First-principles data

tetragonal FeNiV₂ in P4/mmm by r2SCAN meta-GGA → Curie Weiss temperature -877 K, spin wave stiffness 1390 meV Å², exchange stiffness 21 pJ/m
monoclinic AgAuSe₃Te in P2₁/m, hole-type charge carriers by r2SCAN + spin-orbit coupling (remark: The undoped crystal's own electrons and holes change the coefficient by 10 μV/K or more up to 10¹⁹ per cm³ at 300 K, up to 10²⁰ at 600 K and up to 10²⁰ at 900 K, and the second set's often at heavier doping and lower temperature too. Those values hang on the overlap, and on giving electrons and holes the same relaxation time. r2SCAN can close a real gap. HSE06 gives these bands a gap of 0.28 eV) → highest power factor over relaxation time (with a coefficient of at least 100 microvolt per K, 900 K) 28 ×10¹⁰ W/(m K² s)
tetragonal MnRhSi₂Y in I4̄m2 by r2SCAN + spin-orbit coupling → orbital moments (spins along [3 0 −1], Y) 0.000 μB, orbital moments (spins along [3 0 −1], Mn) 0.023 μB, orbital moments (spins along b, Y) 0.002 μB, orbital moments (spins along b, Mn) 0.023 μB
cubic ordered In₀.₇₅Al₀.₂₅Sb in P4̄3m, point defect Mn_In, at the chemical potential limit most favorable to the defect by r2SCAN+rVV10 with HSE06 band edges (remark: further charges may be stable) → formation energy with Fermi level in mid gap 0.74 eV
orthorhombic Co₂CuLa₂ in Immm by r2SCAN + spin-orbit coupling → orbital moments (spins along a, La) 0.004 μB, orbital moments (spins along c, La) -0.007 μB, orbital moments (spins along c, Co) 0.076 μB
amorphous iron-molybdenum-boron (73 at.% Fe, 5 at.% Mo and 22 at.% B) by r2SCAN meta-GGA (remark: a learned potential made the glass; the density missed its lab check) → Young's modulus 166.163 GPa, mean coordination by solid-angle shells 12.200, mean bond length by solid-angle shells 2.482 Å
trigonal As₄GeSe₇ in P3̄m1 by r2SCAN + spin-orbit coupling (remark: The undoped crystal's own electrons and holes change the coefficient by 10 μV/K or more up to 10¹⁹ per cm³ at 600 K and up to 10²⁰ at 900 K, and the second set's often at heavier doping and lower temperature too. Those values, of which some even have their sign reversed, hang on the gap, and on giving electrons and holes the same relaxation time. r2SCAN usually makes a gap too narrow. HSE06 gives these bands a gap of 0.66 eV) → undoped Seebeck coefficient (c, 300 K) 911 μV/K, undoped Seebeck coefficient (c, 600 K) 519 μV/K, undoped Seebeck coefficient (c, 900 K) 292 μV/K
rhombohedral Au₃GeSc₄ in R3̄m by r2SCAN meta-GGA → elastic constant (C44) 13.3 GPa, elastic constant (C14) -1.8 GPa
monoclinic Au₂Sb₂Sr₃ in C2/m by r2SCAN+rVV10 → field gradient Vzz (Au) 38.0 ×10²¹ V/m², field gradient's asymmetry (Au) 0.22, quadrupole coupling size (Au) 503 MHz, highest NQR line (Au) 253 MHz
monoclinic N₆Na₃NpPa₂ in C2/m by r2SCAN meta-GGA → calculated band gap 0.87 eV
orthorhombic IrPd₂Ta in Amm2, Mössbauer signal from 193Ir nuclei by r2SCAN meta-GGA → quadrupole splitting (Ir) 2.46 mm/s, field gradient Vzz (Ir) 15.9 ×10²¹ V/m², field gradient's asymmetry (Ir) 0.18
rhombohedral Al₄IrLaRh₂ in R3̄m, Mössbauer signal from 193Ir nuclei by r2SCAN meta-GGA → quadrupole splitting (Ir) -0.45 mm/s, field gradient Vzz (Ir) -2.91 ×10²¹ V/m², field gradient's asymmetry (Ir) 0.00
chalcopyrite silver indium telluride by GW (G0W0@r2SCAN) → calculated least direct gap 1.11 eV, calculated band gap with spin-orbit coupling 0.93 eV, calculated least direct gap with spin-orbit coupling 0.93 eV; vs lab value: smallest direct gap 1.12 eV (300 K, absorption), band gap 0.97 eV (chalcopyrite, 300 K)
orthorhombic Al₅N₃O₃ in Pmm2 by r2SCAN meta-GGA → largest Pockels coefficient 0.81 pm/V, largest n3r 5.25 pm/V, largest n3r over the permittivity along the field 0.82 pm/V
triclinic Cl₈H₂MnRb in P1̄ by r2SCAN+U+rVV10 shifted to the HSE06 gap → refractive index at long wavelengths 2.21, electronic permittivity 4.98, refractive index at 589 nm 2.18, birefringence at long wavelengths 0.695, birefringence at 589 nm 0.610, onset of direct absorption at 1 per μm 1.30 eV
AuPuF6 in P-1 by r2SCAN meta-GGA → electron mass (along a) 4.8 m_e
monoclinic La₂SnZn in P2₁/m, Mössbauer signal from 119Sn nuclei by r2SCAN meta-GGA → isomer shift against CaSnO3 or SnO2 (Sn) 1.85 mm/s, quadrupole splitting (Sn) -0.48 mm/s, field gradient Vzz (Sn) 5.34 ×10²¹ V/m², field gradient's asymmetry (Sn) 0.75
trigonal Bi₂Ca₂Se₅ in P3̄m1, hole-type charge carriers by r2SCAN + spin-orbit coupling (remark: The undoped crystal's own electrons and holes change the coefficient by 10 μV/K or more up to 10¹⁸ per cm³ at 600 K and up to 10¹⁹ at 900 K, and the second set's often at heavier doping and lower temperature too. Those values, of which some even have their sign reversed, hang on the gap, and on giving electrons and holes the same relaxation time. r2SCAN usually makes a gap too narrow. HSE06 gives these bands a gap of 0.72 eV) → Seebeck coefficient at 300 K (doping 1e+21 per cm³) 27 μV/K
tetragonal CrIr₂Ru in P4/mmm, Mössbauer signal from 193Ir nuclei by r2SCAN meta-GGA → quadrupole splitting (Ir) -0.77 mm/s, field gradient Vzz (Ir) -4.76 ×10²¹ V/m², field gradient's asymmetry (Ir) 0.55
alpha-cadmium(II) sulfate, at T = 300 K by r2SCAN meta-GGA → four phonon percent of heat carrying phonons scattering 18, tunnelling percent of conductivity 17
triclinic F₆FeO₂ in P1̄ by r2SCAN+rVV10 → field gradient's asymmetry (Fe) 0.22
Fe2CoAl2B2 in Cmmm by r2SCAN + spin-orbit coupling → orbital moments (spins along a, Fe) 0.028 μB, orbital moments (spins along a, Co) 0.026 μB, orbital moments (spins along b, Fe) 0.019 μB, orbital moments (spins along b, Co) 0.024 μB
As₂Se₃(010) (P2₁/c) deposited on BiOI(001) (P4/nmm) by r2SCAN+rVV10 with HSE06 band edges (remark: this method missed its lab check) → conduction offset (film less substrate) 1.26 eV
monoclinic CuIrO₅Sr in C2/c by r2SCAN+U → field gradient Vzz (Ir) 12.3 ×10²¹ V/m², field gradient's asymmetry (Ir) 0.37, quadrupole coupling size (Ir) 243 MHz, highest NQR line (Ir) 124 MHz